First-principles data

| crystal | space group | system | experiment | functional | remark | result |
|---|---|---|---|---|---|---|
| rock-salt PbTe | Fm-3m | - | band gap = 0.31 eV (rock salt, 300 K) | HSEsol | - | calculated band gap 1.15 eV |
| AlBN$_{2}$ | No. 156 | - | - | DFT (PBEsol) | - | calculated widest gap near the Fermi level 3.463 eV; calculated gap between filled and empty levels 3.463 eV |
| CIn$_{2}$Te (11-20) surface | No. 160 | 7.9 Å film | - | DFT (PBEsol) | - | ionization energy 4.87 eV |
| GeMg$_{4}$O$_{8}$Si | No. 46 | silver substitutional on magnesium (site 1 of 4), 1 in 8 | - | DFT (LDA) | doubtful | net spin moment of the cell 0.998 μB |
| Pt$_{2}$SSe$_{2}$Te | No. 6 | bismuth substitutional on tellurium, 1 in 4 | - | optB88-vdW | - | density of states within about 0.4 eV of the Fermi level 0.273 states/eV per atom |
| niobium(V) oxide | No. 55 | - | Nb2O5 (amorphous): band gap = 3.4 eV | HSE06@PBE | - | calculated band gap 4.43 eV |
| NiClI | R3m | - | - | LDA+U | - | largest spin moment on one atom 1.471 μB |
| CaCd$_{3}$ | No. 221 | - | - | DFT (PBEsol) | - | lattice constant a 4.556 Å; density 6.623 g/cm³; mean distance to the nearest neighbour 3.222 Å; shortest distance between two atoms 3.222 Å |
| Al$_{5}$In$_{2}$ (100) surface | No. 12 | 13.4 Å film | - | PBEsol+D3(BJ) | - | work function 4.14 eV |
| GeSi$_{5}$ | No. 156 | neutral silicon self-interstitial, 24-atom cell, Ge-rich | - | WC | doubtful: it includes the strain energy of another functional's geometry | formation energy 3.26 eV |
| Al$_{5}$GaN$_{6}$ | - | (10-10)-cut slab, about 9 Å thick ({11-20} on the underlying hexagonal axes) | - | HSE06@PBE | - | ionization energy 6.76 eV |
| HfZr3C3N | R3m | - | - | DFT (PBEsol) | - | density of states within about 0.4 eV of the Fermi level 0.168 states/eV per atom |
| Ge3C | P63mc | - | - | DFT (r2SCAN) | doubtful | density of states within about 0.4 eV of the Fermi level 0.152 states/eV per atom |
| S$_{3}$SeSn$_{6}$Te$_{2}$ | No. 2 | - | - | DFT (r2SCAN) | - | calculated gap between filled and empty levels 0.000 eV |
| Ta2NbN3 | P-62c | (10-10) surface, 9.0 Å film | - | DFT (r2SCAN) | - | work function 4.54 eV |
| PbSSnTe (11-20) surface | No. 160 | 4.4 Å film | - | MACE-MPA-0 (machine-learned potential) | - | surface energy 0.12 J/m² |